Calculated properties

Task: estimate the r²SCAN result for ScFePt2 [P4/mmm].
Answer: imaginary dielectric function ε_2 (interband only) at 0.5 eV 51, imaginary dielectric function ε_2 (interband only) at 0.75 eV 39, imaginary dielectric function ε_2 (interband only) at 1 eV 32, imaginary dielectric function ε_2 (interband only) at 1.25 eV 23, imaginary dielectric function ε_2 (interband only) at 1.5 eV 23 and imaginary dielectric function ε_2 (interband only) at 2 eV 22

Task: estimate the r²SCAN result for NbVW6 [Cmmm].
Answer: imaginary dielectric function ε_2 (interband only) at 0.5 eV 34, imaginary dielectric function ε_2 (interband only) at 0.75 eV 32, imaginary dielectric function ε_2 (interband only) at 1 eV 34, imaginary dielectric function ε_2 (interband only) at 1.25 eV 34, imaginary dielectric function ε_2 (interband only) at 1.5 eV 31 and imaginary dielectric function ε_2 (interband only) at 2 eV 24

Task: estimate the r²SCAN result for ScTi2Co2 [P4/mbm].
Answer: imaginary dielectric function ε_2 (interband only) at 0.5 eV 62, imaginary dielectric function ε_2 (interband only) at 0.75 eV 39, imaginary dielectric function ε_2 (interband only) at 1 eV 34, imaginary dielectric function ε_2 (interband only) at 1.25 eV 37, imaginary dielectric function ε_2 (interband only) at 1.5 eV 32 and imaginary dielectric function ε_2 (interband only) at 2 eV 23

Q: What does r²SCAN give for Y6Ru5Ag [Immm]?
A: The imaginary dielectric function ε_2 (interband only) at 0.5 eV is 51, the imaginary dielectric function ε_2 (interband only) at 0.75 eV is 38, the imaginary dielectric function ε_2 (interband only) at 1 eV is 30, the imaginary dielectric function ε_2 (interband only) at 1.25 eV is 22, the imaginary dielectric function ε_2 (interband only) at 1.5 eV is 19 and the imaginary dielectric function ε_2 (interband only) at 2 eV is 12.